DFT results

Formula	Case	Method	Remark	Segregation energy at the most stable site, relative to the most stable site in bulk Mo (negative = bound) [eV]
F at the Σ3 (110) twist grain boundary in bcc Mo	1.19 solute atoms per nm²	GGA-PBEsol	the same calculation in r2SCAN missed its lab check	-0.68